Simulation summary

compound & system & functional & remark & reaction Gibbs energy, Δ$_r$G, at T = 298 K and p = 1 bar [kJ/mol] & reaction Gibbs energy, Δ$_r$G, at T = 500 K and p = 1 bar [kJ/mol] & reaction Gibbs energy, Δ$_r$G, at T = 700 K and p = 1 bar [kJ/mol] \\
\hline
gas-phase reaction WOCl4(NCMe) → WOCl4 + MeCN & NCMe: acetonitrile & ωB97M-V//PBE0-D3(BJ) & this method missed its lab check & 21 & -10 & -39 \\